Calculated properties

amorphous InGaZnO4 quenched at 270 K/ps, Zn atom (with a share of the trapped electrons; neighbours O at 1.89, 1.94 and 2.07 Å; nearest metal In at 2.50 Å; 3.5 Å from the defect) at interstitial H (charge -1; as a hydroxyl; nearest metals Ga at 2.5 Å, Zn at 2.6 Å, Ga at 2.6 Å, In at 2.8 Å and Ga at 3.0 Å)
functional: LAK ΔSCF on r2SCAN geometries
remark: not checked against measurements; a learned potential made the glass; metals trap two of the electrons, and in HSE06 such forms are almost never as stable as charge +1; includes a lasting rearrangement of the glass; without the cell's charged background, about 0.2 eV higher per unit of positive charge
Zn 2p chemical shift in binding energy, referenced to the average of all Zn sites in the defect-free film: -0.47 eV